Y<sub>4</sub>Hf<sub>3</sub>Zr<sub>3</sub>O<sub>18</sub> (Cm, No. 8), at a pressure of 5 GPa | MS2 | computed electronic band gap 3.19 eV
C4H10N12O8 (C2/c), at 6 GPa | GW (G0W0@r2SCAN) | computed electronic band gap 5.61 eV
Mo5Ni2 (C2/m) | vdW-DF-cx | computed electronic band gap 0.00 eV
CrNbO<sub>3</sub> (R-3c, No. 167) | LDA+U | computed electronic band gap 0.00 eV
MnCoTiSi<sub>2</sub> (I-4m2, No. 119) | PBEsol+DMFT | computed electronic band gap 0.00 eV
BaNiPb2 (Cmcm), +1% uniaxial strain along [100], other dimensions held | HSE06 | computed electronic band gap 0.00 eV
ZrPt2Se4Te2 (Cm) | HSE06+D3(BJ) | computed electronic band gap 0.39 eV
MnIr<sub>2</sub>Ge (Fm-3m, No. 225) | HSE06 | computed electronic band gap 0.00 eV
MgLuNi<sub>2</sub>P<sub>2</sub> (P-3m1, No. 164) | PBEsol+U | computed electronic band gap 0.00 eV
CO<sub>2</sub> (Pnma, No. 62), at a pressure of 2 GPa | HSE06+D3 | computed electronic band gap 8.54 eV
Sn2As2Te5 (P-3m1), -1.5% biaxial strain in the (0001) plane | r2SCAN+rVV10 | computed electronic band gap 0.21 eV
PbCdSe<sub>2</sub> (P3m1, No. 156), at a pressure of 6 GPa | PBEsol | computed electronic band gap 0.45 eV
CrPt<sub>9</sub>Ag<sub>2</sub> (P4/mmm, No. 123), ferromagnetic order | LDA | computed electronic band gap 0.00 eV
ZrTa2Mo2C5 (C2/m) | WC | computed electronic band gap 0.00 eV
Mo2TaNbAs6 (Cm), at 12 GPa | HISS | computed electronic band gap 0.00 eV
Be<sub>2</sub>Si<sub>2</sub>P<sub>3</sub>Sb (C2, No. 5), keeping the Be<sub>2</sub>Si<sub>2</sub>P<sub>3</sub>As lattice | sX-LDA | computed electronic band gap 0.86 eV
PtMo<sub>2</sub>Si<sub>2</sub> (C2/m, No. 12) | PBEsol | computed electronic band gap 0.00 eV
NbPt<sub>2</sub>SSe<sub>5</sub> (P3m1, No. 156) | r2SCAN+D3(BJ) | computed electronic band gap 0.00 eV
Sr<sub>2</sub>PdPtAu<sub>2</sub>Al<sub>4</sub> (Amm2, No. 38), keeping the Ca<sub>2</sub>PdPtAu<sub>2</sub>Al<sub>4</sub> lattice | HSE03+SOC | computed electronic band gap 0.00 eV
A15 Cr3Pt (Pm-3n), at 10 GPa | PBEsol+DMFT | computed electronic band gap 0.00 eV
PdAuSb2 (P-3m1), at 2 GPa | r²SCAN | computed electronic band gap 0.00 eV
Fe<sub>2</sub>Pt<sub>3</sub>Pd<sub>2</sub> (C2/m, No. 12), parallel (FM) spin order | HSE06 | computed electronic band gap 0.00 eV
Cu<sub>4</sub>Hg<sub>2</sub>SnGeSe<sub>8</sub> (Amm2, No. 38), +0.75% shear deformation between [010] and [100] | HSE06 | computed electronic band gap 0.40 eV
In<sub>2</sub>B<sub>2</sub>NAs<sub>3</sub> (Amm2, No. 38), at a pressure of 9 GPa | r2SCAN+D4 | computed electronic band gap 0.00 eV